Calculated properties

- RuY$_3$Si$_3$ (space group C2/m): r2SCAN theoretical E$_g$ 0.00 eV
- Ga$_2$Pd$_2$Mg$_7$ (space group C2/m): r2SCAN (remark: metallic, and in good metals electrons carry most of the heat) K/μ 1.79, longitudinal elastic wave velocity (v$_l$) 5.20 km s⁻¹, speed of sound (transverse waves) 2.94 km s⁻¹, average sound velocity 3.27 km s⁻¹, characteristic Debye temperature Θ 369 K, lower limit of lattice thermal conductivity 0.88 W/m-K